DFT results

HISS run on orthorhombic Ag2TlAsS4 [I222], (100) facet, film thickness 10.0 Å (remark: doubtful: it includes the strain energy of another functional's geometry) finished: surface energy = 0.19 J/m²
HISS run on BeP2 [C2/c], (001) surface, 7.5 Å film finished: surface energy = 1.54 J/m²
DFT (r2SCAN) run on Pd2Se3 [Pbcn], (010) surface, 13.0 Å film finished: surface energy = 0.61 J/m²
MS-B86bl run on rhombohedral Sc4Co2Au [R-3m], (0001) facet, film thickness 21.3 Å (remark: doubtful: it includes the strain energy of another functional's geometry) finished: surface energy = 1.15 J/m²
PET-OMAD-S (machine-learned potential) run on trigonal LaScNi2Sn2 [P-3m1], (10-10) facet, film thickness 7.6 Å finished: surface energy = 1.45 J/m²
HSEsol run on tetragonal CaPdAgSi2 [I-4m2], (100) facet, film thickness 8.4 Å (remark: doubtful: it includes the strain energy of another functional's geometry) finished: surface energy = 1.19 J/m²
DFT (LDA) run on tetragonal TaPt4 [I4/m], (101) facet, film thickness 13.3 Å (remark: doubtful: it includes the strain energy of another functional's geometry) finished: surface energy = 2.69 J/m²
PET-MAD-S 1.6 (machine-learned potential) run on trigonal In3AlAs2Sb2 [P3m1], (11-20) facet, film thickness 4.4 Å finished: surface energy = 0.39 J/m²